At the r²SCAN+rVV10 level, tin dibromide (SnBr₂) [C2/m] shows a mean distance from the Br site to its first shell of neighbours of 2.963 Å.
According to DFT-HSE06, Li2CrOBr5 [Cm] has a mean distance from the Br site to its first shell of neighbours of 2.579 Å.
At the DFT-HSE06 level, Cs₂CuAuBr₆ [I4/mmm] (lattice parameters set to Cs₂CuAuI₆ values) (remark: doubtful: two programs disagree under PBEsol) shows a mean distance from the Br site to its first shell of neighbours of 2.390 Å.